At the HSE06-D3(BJ)//r2SCAN+rVV10 level, the etch step (*Si)2SiF2 + H2O(g) → (*Si)SiF2(OH) + *SiH (H2O breaking the Si-Si back bond; once the site has reacted with 1 F2) on Si(111) with a single fluorine atom chemisorbed on each first-layer silicon atom (simulation cell of 1.15 nm²) (remark: an adsorbed atom starts beneath the surface; its k-points omit Γ, so the gap may be too wide) shows a calculated electronic gap of the starting thin slab model, counting surface states of 1.90 eV, a highest occupied orbital energy of the initial slab on the absolute vacuum scale of -7.34 eV and a lowest unoccupied level of the slab relative to the vacuum level before reaction of -5.44 eV.
At the HSE06-D3(BJ)//r2SCAN+rVV10 level, the etch step (*O)HfF3 + HF(g) → *OH + HfF4(g) (HF breaking the last Hf-O back bond; once the site has reacted with 2 HF; Hf in place of the reacting Si atom; the site also has a dative bond to *OH) on SiO2(101) surface in the α-cristobalite phase with a silanol number of 4.9 OH/nm² (single silanols) (simulation cell of 1.63 nm²) (remark: the reference surface relaxed to a lower form) shows a calculated electronic gap of the starting thin slab model, counting surface states of 7.76 eV, a highest occupied orbital energy of the initial slab on the absolute vacuum scale of -9.44 eV, a lowest unoccupied level of the slab relative to the vacuum level before reaction of -1.68 eV, a calculated thin-slab E_gap incl. surface states after reaction and desorption of any volatile product of 7.29 eV, a highest occupied eigenvalue of the reacted slab, referenced to the vacuum level, with no gas-phase products present of -8.57 eV and a lowest unoccupied orbital energy ε_LUMO of the slab relative to E_vac (post-step, any volatile product removed) of -1.28 eV.